Computed values

Compound & Space group & Method & Volume [Å³/atom] \\
\hline
Pb2TiBiO6 & Fm-3m, no. 225 & SevenNet-0 (machine-learned potential) & 15 \\